When monoclinic HfVSe4 (P2/m) is calculated with vdW-DF2, the net magnetization is 0.18 μB per atom.
We ran PBEsol on rhombohedral AuMnS2 (R-3m) (in the AuCoS2 lattice) and found that its net magnetization is 0.50 μB per atom.
We ran PBEsol on hexagonal TiVGe (P-62m) and found that its net magnetization is 0.19 μB per atom.
We ran PBEsol on rhombohedral Cd2Fe3Si (R-3m) (+2.4% biaxial strain in (0001), no Poisson relaxation) and found that its net magnetization is 1.02 μB per atom.
We ran r2SCAN on cubic trichromium silicide (Cr3Si) (Fm-3m) (under uniaxial strain of +1.6% in the [001] direction, other dimensions fixed) (remark: doubtful) and found that its net magnetization is 0.50 μB per atom.
We ran r²SCAN+rVV10 on monoclinic Au3Co2NiO6 (C2/m) (remark: not the ground state) and found that its net magnetization is 0.10 μB per atom.
We ran optB88-vdW on trigonal MoVS3Se (P3m1) and found that its net magnetization is 0.11 μB per atom.
When monoclinic CdV2Te4 (C2/m) is calculated with HSE12, the net magnetization is 0.58 μB per atom.
We ran r²SCAN+rVV10 on cubic Ni7Ge (Fm-3m) ((001)-plane biaxial strain: +1.2%) and found that its net magnetization is 0.47 μB per atom.
We ran revTPSS on Mn5Ge (P-3m1) and found that its net magnetization is 2.84 μB per atom.
When triclinic Ni3As2O8 (P-1) is calculated with r2SCAN, the net magnetization is 0.31 μB per atom.
When trigonal CrHfAs2 (P-3m1) ((0001)-plane biaxial strain: +2%) is calculated with r²SCAN+SOC, the net magnetization is 0.00 μB per atom.
We ran r2SCAN on half-Heusler GdPdSb and found that its net magnetization is 2.33 μB per atom.
When EuNiZnAl2 (I4mm) is calculated with r2SCAN, the net magnetization is 1.38 μB per atom.
We ran HSE06 on rhombohedral AuCrS2 (R-3m) ((10-10)-plane biaxial strain: -2%) and found that its net magnetization is 0.00 μB per atom.
We ran HSE06 on hexagonal DyAu3Ga2 (P6/mmm) and found that its net magnetization is 0.76 μB per atom.
When hexagonal AuRh (P-6m2) (in the IrRh lattice) is calculated with HSE06, the net magnetization is 0.62 μB per atom.
When tetragonal ZrVNi2Ge4 (P4mm) is calculated with LDA, the net magnetization is 0.00 μB per atom.
When monoclinic Mg2Sc2MoWO8 (C2/m) (ε_[010] = -1.5%, uniaxial) is calculated with vdW-DF2 (remark: not the ground state; doubtful: the run may have ended in a false, metastable or unconverged electronic or spin state), the net magnetization is 0.01 μB per atom.
When tetragonal manganese(II) telluride (MnTe) (I-4m2) is calculated with PBEsol, the net magnetization is 0.00 μB per atom.
We ran HSE06 on ErScO2 (R-3m) and found that its net magnetization is 0.68 μB per atom.
We ran WC on cubic dicobalt silicide (Co2Si) (Fm-3m) (+2% biaxial strain in (001), no Poisson relaxation) and found that its net magnetization is 0.17 μB per atom.
We ran SOGGA on rhombohedral Ba2OsBiO6 (R-3) (under uniaxial strain of +1.5% in the [1-100] direction, other dimensions fixed) (remark: not the ground state) and found that its net magnetization is 0.30 μB per atom.
When orthorhombic Fe5Pt (Cmmm) is calculated with HSE06, the net magnetization is 2.62 μB per atom.
When MgMnCr4Se8 (F-43m) is calculated with HSE06, the net magnetization is 1.21 μB per atom.
We ran HSE06 on half-Heusler ErPtBi and found that its net magnetization is 1.00 μB per atom.
When trigonal ReFePt (P3m1) is calculated with PBEsol (remark: not the ground state), the net magnetization is 0.43 μB per atom.
We ran PBEsol on γ′-tetracobalt nitride (ε_[111] = -2%, uniaxial) and found that its net magnetization is 1.23 μB per atom.
When cubic TiCrNiAl (F-43m) is calculated with HSE06, the net magnetization is 1.25 μB per atom.
We ran mBEEF on AgMnO2 (C2/m) (+2% biaxial strain in the (100) plane) (remark: not the ground state) and found that its net magnetization is 1.00 μB per atom.
We ran r²SCAN+rVV10 on trigonal AgScMnCl6 (P312) (in the KScMnCl6 lattice) and found that its net magnetization is 0.56 μB per atom.
When tetragonal Sr2Cr3As2O2 (I-4m2) is calculated with r2SCAN, the net magnetization is 0.36 μB per atom.